{"compound": "4H-silicon carbide", "system": "pair made of a scandium substitutional on silicon and a hydrogen interstitial defect (Sc_Si–Hᵢ), 4H polytype, charge 0, on the Si site with 4 C at 1.88 to 1.89 Å, atom: Sc with 4 C at 2.10 to 2.16 Å, part of the defect", "method": "PBEsol ΔSCF on r2SCAN geometries", "remark": "such values missed their lab check, which had only other elements", "Sc 2p core-level shift with respect to Sc_Si in the -1 charge state [eV]": 1.00}
{"compound": "baddeleyite-type hafnium oxide", "system": "pair made of a scandium substitutional on hafnium and a silicon substitutional on hafnium (Sc_Hf–Si_Hf), charge -1, atom: Sc with 7 O at 2.03 to 2.28 Å, part of the defect", "method": "r2SCAN ΔSCF", "remark": "such values missed their lab check, which had only other elements", "Sc 2p core-level shift with respect to Sc_Hf in the -1 charge state [eV]": 0.28, "initial-state Sc 2p binding-energy shift with respect to the Sc_Hf defect with charge -1 [eV]": 0.36, "final-state contribution to the Sc 2p core-level shift relative to Sc on the Hf site in charge state -1 [eV]": -0.08}